Calculated properties

At the PBEsol level, a Ti_Zr center in zirconium vanadium nitride ZrVN2 [P-3m1, #164] (under -4.5% of biaxial strain in the (0001) plane (on the ordered crystal's own axes), 1 in 9) shows a N(E) within ~0.4 eV of EF of 0.546 states/eV per atom.